SevenNet-l3i5 (machine-learned potential) gives SrPtZn (Ima2) (+1.6% biaxial strain in the (001) plane) a strain energy of 3.124 meV/atom and an average in-plane stress (σ<sub>xx</sub> + σ<sub>yy</sub>)/2 (tensile > 0) of 1.369 GPa. CHGNet 0.3.0 (machine-learned potential) predicts that C14 TaMn<sub>2</sub> (-0.8% biaxial strain in the (0001) plane) has a strain energy of 0.763 meV/atom and an average in-plane stress (σ<sub>xx</sub> + σ<sub>yy</sub>)/2 (tensile > 0) of -0.897 GPa. PET-MAD-S 1.6 (machine-learned potential) gives GeSi<sub>2</sub>O<sub>6</sub> (C2) (-3% uniaxial strain along [100], other dimensions held) a strain energy of 2.741 meV/atom and a uniaxial stress (+ tensile, − compressive) of -2.276 GPa. PBE+D4 gives Ga<sub>4</sub>AlAs<sub>4</sub>Sb (Imm2) (-3.6% uniaxial strain along [001]) a strain energy of 6.408 meV/atom and a uniaxial stress (+ tensile, − compressive) of -2.283 GPa.